Simulation summary

rVV10 predicts that AgGaP2Se2S4 (P1) has a ΔHf of -0.3 eV atom⁻¹.